DFT results

Calculations on rock-salt radium sulphide with r²SCAN yield a mean electronic relative permittivity of 4.267, a long-wavelength refractive index (mean over directions) of 2.066 and a birefringence (extraordinary less ordinary index) of 0.000.
Calculations on SrMg2Zr2O7 (Imm2) (in the SrMg2Ti2O7 lattice) with AK13 yield a mean electronic relative permittivity of 3.871 and a long-wavelength refractive index (mean over directions) of 1.967.
Calculations on cadmium diarsenide (P43212) with r²SCAN (remark: doubtful: the k-mesh, or the interpolation on it, may be too coarse) yield a mean electronic relative permittivity of 10.71. Experiment gives CdAs2 (I4122) an electronic permittivity of 10 (high-frequency reflectivity).
Calculations on CdHgIn2F10 (P-1) (in the ZnHgIn2F10 lattice) with GGA-PBEsol yield a mean electronic relative permittivity of 2.692 and a long-wavelength refractive index (mean over directions) of 1.641.